First-principles data

| Compound | Symmetry | Theory | Result |
|---|---|---|---|
| P2TeO7 | P-1 | r2SCAN | number of electrons in occupied 3p states per P atom 1.1; normalized first moment of the occupied P 3p projected density of states about the VBM -5.73 eV; number of electrons in occupied 5s states per Te atom 1.6; normalized first moment of the occupied Te 5s projected density of states about the VBM -8.39 eV; number of electrons in occupied 5p states per Te atom 1.7; normalized first moment of the occupied Te 5p projected density of states about the VBM -5.88 eV |
| trigonal FeNb2S4 | P-3m1, trigonal | r2SCAN+rVV10 | number of electrons in occupied 3d states per Fe atom 6.6; Fe 3d-band center vs. E_F (occupied states) -3.02 eV; number of electrons in occupied 4d states per Nb atom 4.2; Nb 4d-band center vs. E_F (occupied states) -3.18 eV; number of electrons in occupied 3p states per S atom 4.5; S 3p-band center vs. E_F (occupied states) -4.23 eV |
| tetragonal Mn2Ir5GaB2 | P4/mbm, tetragonal | r2SCAN | number of electrons in occupied 3d states per Mn atom 5.5; Mn 3d-band center vs. E_F (occupied states) -2.84 eV; number of electrons in occupied 5d states per Ir atom 8.0; Ir 5d-band center vs. E_F (occupied states) -3.39 eV; number of electrons in occupied 4s states per Ga atom 1.1; Ga 4s-band center vs. E_F (occupied states) -8.05 eV |
| orthorhombic La4Cu3In | Pmm2, orthorhombic | r2SCAN | number of electrons in occupied 5d states per La atom 2.3; La 5d-band center vs. E_F (occupied states) -1.48 eV; number of electrons in occupied 4f states per La atom 0.1; La 4f-band center vs. E_F (occupied states) -1.36 eV; number of electrons in occupied 3d states per Cu atom 9.7; Cu 3d-band center vs. E_F (occupied states) -3.18 eV |
| hexagonal TiTaInC | P-6m2, hexagonal | r2SCAN | number of electrons in occupied 5p states per In atom 2.3; In 5p-band center vs. E_F (occupied states) -3.40 eV; number of electrons in occupied 2p states per C atom 3.3; C 2p-band center vs. E_F (occupied states) -4.39 eV |
| monoclinic C12H16Cu3N16O2 | C2/m, monoclinic | r2SCAN+rVV10 | number of electrons in occupied 2p states per N atom 3.0; normalized first moment of the occupied N 2p projected density of states about the VBM -5.40 eV; number of electrons in occupied 1s states per H atom 0.7; normalized first moment of the occupied H 1s projected density of states about the VBM -6.21 eV |
| antiperovskite Mn3AgN | Pm-3m, cubic | r2SCAN | number of electrons in occupied 3d states per Mn atom 5.5; Mn 3d-band center vs. E_F (occupied states) -2.90 eV; number of electrons in occupied 4d states per Ag atom 9.8; Ag 4d-band center vs. E_F (occupied states) -5.26 eV; number of electrons in occupied 2p states per N atom 4.4; N 2p-band center vs. E_F (occupied states) -5.89 eV |
| monoclinic SrAg2Br4 | C2/m, monoclinic | r2SCAN+rVV10 | number of electrons in occupied 4d states per Ag atom 9.9; normalized first moment of the occupied Ag 4d projected density of states about the VBM -2.06 eV; number of electrons in occupied 4p states per Br atom 5.7; normalized first moment of the occupied Br 4p projected density of states about the VBM -1.96 eV |
| monoclinic NiAu2ScO6 | C2/c, monoclinic | r2SCAN+U | number of electrons in occupied 2p states per O atom 4.9; O 2p-band center vs. E_F (occupied states) -3.13 eV |
| triclinic BaCu2SnSe3S | P1, triclinic | r2SCAN+rVV10 | number of electrons in occupied 5p states per Sn atom 2.1; number of electrons in occupied 4p states per Se atom 4.8; normalized first moment of the occupied Se 4p projected density of states about the VBM -2.91 eV; number of electrons in occupied 3p states per S atom 4.9; normalized first moment of the occupied S 3p projected density of states about the VBM -3.73 eV |
| CuPdRhSe4 | Imma | r2SCAN | number of electrons in occupied 4p states per Se atom 4.4; Se 4p-band center vs. E_F (occupied states) -3.62 eV |
| monoclinic Zr2Au3Al2 | C2/m, monoclinic | r2SCAN | number of electrons in occupied 4d states per Zr atom 3.1; Zr 4d-band center vs. E_F (occupied states) -2.04 eV; number of electrons in occupied 5d states per Au atom 9.6; Au 5d-band center vs. E_F (occupied states) -5.58 eV; number of electrons in occupied 3p states per Al atom 2.6; Al 3p-band center vs. E_F (occupied states) -3.55 eV |
| orthorhombic Zr2Rh3Ga9 | Cmcm, orthorhombic | r2SCAN | number of electrons in occupied 4p states per Ga atom 2.1; Ga 4p-band center vs. E_F (occupied states) -4.49 eV |
| orthorhombic Cu2Au8Sn | Cmmm, orthorhombic | r2SCAN | number of electrons in occupied 5p states per Sn atom 2.9; Sn 5p-band center vs. E_F (occupied states) -4.57 eV |
| monoclinic Zr6Rh2N | P2_1/c, monoclinic | r2SCAN | number of electrons in occupied 4d states per Zr atom 2.9; Zr 4d-band center vs. E_F (occupied states) -2.03 eV; number of electrons in occupied 4d states per Rh atom 8.2; Rh 4d-band center vs. E_F (occupied states) -3.32 eV; number of electrons in occupied 2p states per N atom 4.1; N 2p-band center vs. E_F (occupied states) -4.91 eV |
| Sr2CaO3 | Fddd | r2SCAN | number of electrons in occupied 2p states per O atom 5.4; normalized first moment of the occupied O 2p projected density of states about the VBM -0.85 eV |
| Mg3TiPd4 | P4/mmm | r2SCAN | number of electrons in occupied 3d states per Ti atom 2.8; Ti 3d-band center vs. E_F (occupied states) -2.52 eV; number of electrons in occupied 4d states per Pd atom 9.5; Pd 4d-band center vs. E_F (occupied states) -3.50 eV |
| cubic Yb2Mn2O7 | Fd-3m, cubic | r2SCAN+U | number of electrons in occupied 5d states per Yb atom 1.1; normalized first moment of the occupied Yb 5d projected density of states about the VBM -3.54 eV; number of electrons in occupied 4f states per Yb atom 13.1; normalized first moment of the occupied Yb 4f projected density of states about the VBM -1.40 eV; number of electrons in occupied 3d states per Mn atom 4.8; normalized first moment of the occupied Mn 3d projected density of states about the VBM -4.07 eV |
| BaNi2In | Pmma | r2SCAN | number of electrons in occupied 5p states per In atom 2.6; In 5p-band center vs. E_F (occupied states) -2.12 eV |
| anduoite (RuAs2) | - | r2SCAN | number of electrons in occupied 4d states per Ru atom 7.4; normalized first moment of the occupied Ru 4d projected density of states about the VBM -2.30 eV; number of electrons in occupied 4s states per As atom 1.6; normalized first moment of the occupied As 4s projected density of states about the VBM -10.83 eV; number of electrons in occupied 4p states per As atom 3.3; normalized first moment of the occupied As 4p projected density of states about the VBM -3.33 eV |
| LiCuNpO4 | Imma | r2SCAN+U | number of electrons in occupied 2p states per O atom 4.6; O 2p-band center vs. E_F (occupied states) -4.50 eV |
| monoclinic La3Pd2Au4 | C2/m, monoclinic | r2SCAN | number of electrons in occupied 5d states per La atom 2.1; La 5d-band center vs. E_F (occupied states) -2.75 eV; number of electrons in occupied 4f states per La atom 0.2; La 4f-band center vs. E_F (occupied states) -2.47 eV; number of electrons in occupied 4d states per Pd atom 9.3; Pd 4d-band center vs. E_F (occupied states) -2.89 eV |
| monoclinic V3MoRu | C2/m, monoclinic | r2SCAN | number of electrons in occupied 3d states per V atom 3.9; V 3d-band center vs. E_F (occupied states) -2.01 eV; number of electrons in occupied 4d states per Mo atom 5.4; Mo 4d-band center vs. E_F (occupied states) -2.55 eV; number of electrons in occupied 4d states per Ru atom 7.3; Ru 4d-band center vs. E_F (occupied states) -3.29 eV |
| monoclinic Tl2UF7 | C2/c, monoclinic | r2SCAN+U | number of electrons in occupied 6s states per Tl atom 1.9; normalized first moment of the occupied Tl 6s projected density of states about the VBM -2.11 eV; number of electrons in occupied 6p states per Tl atom 0.4; normalized first moment of the occupied Tl 6p projected density of states about the VBM -3.58 eV; number of electrons in occupied 6d states per U atom 1.3; normalized first moment of the occupied U 6d projected density of states about the VBM -4.69 eV |